First-principles data

Sr3Nb2O7 (I4/mmm, tetragonal), vanadium substituting for Nb, 1 in 4 / hybrid DFT (HSE06) / ΔE_sub: -1.88 eV
YbNi4Cd (F-43m) / DFT (PBEsol) (remark: doubtful) / density of electronic states g(E) within roughly 0.4 eV on either side of the Fermi level: 2.846 states/eV per atom / spin polarisation near the Fermi level: -19.24 %
Nb2W4Mo3(10-10) surface (P-3m1, trigonal), 7.8 Å film / DFT (r2SCAN) / E_surf: 3.33 J m-2
Au3In3Sn (R-3) / hybrid DFT (HSE06) / calculated band-gap energy: 0.00 eV
Mn2Cr3AlSe8 (R-3m, rhombohedral) / AK13 / maximum local spin moment: 4.424 μ_B
KBiSe2(11-20) surface (R3m, rhombohedral), 4.2 Å film / DFT (PBEsol) / valence band maximum below the vacuum level: 4.61 eV
Ta3TiVC5 (R3m, rhombohedral) / mBEEF / density of electronic states g(E) within roughly 0.4 eV on either side of the Fermi level: 0.348 states/eV per atom
Y2CoRh3B4C2 (C222, orthorhombic) / OFR2 / density of electronic states g(E) within roughly 0.4 eV on either side of the Fermi level: 0.476 states/eV per atom
La5Pd2Al (Fmmm, orthorhombic), In substituting for Al, 1 in 4 / DFT (PBEsol) / ΔE_sub: -0.46 eV
Mg3AgIn12 (P4/mmm, tetragonal), Ga substituting for In (site 2 of 5), 4.17% Ga / hybrid DFT (HSE06) / density of electronic states g(E) within roughly 0.4 eV on either side of the Fermi level: 0.377 states/eV per atom
Nb2Fe (I4/mmm) / MEAM (force field) / lowest zone-centre optic mode frequency (negative when imaginary): 132.9 cm⁻¹
Mg2TeO5 (C2/c, monoclinic) / MGGAC / calculated widest band gap in the vicinity of the Fermi level: 3.665 eV / calculated gap between the highest occupied and lowest unoccupied levels: 3.665 eV
MgCd2HgS4 (P3m1, trigonal), neutral antisite S on the Hg sublattice, 32-atom cell, from the pure elements / TM (remark: doubtful: it includes the strain energy of another functional's geometry) / energy of formation: 1.10 eV
Ba2Au4AgSi3 (C222, orthorhombic), Zn substituting for Si (5-fold site), 1 in 9 / DFT (PBEsol) / density of electronic states g(E) within roughly 0.4 eV on either side of the Fermi level: 0.387 states/eV per atom
Zr3Co2Cu(110) surface (P4/mmm, tetragonal), 4.5 Å film / DFT (PBEsol) / calculated band-gap energy: 0.00 eV
cubic CaZrF6 (Fm-3m, cubic) / DFT (r2SCAN) / calculated minimum vertical band gap: 7.701 eV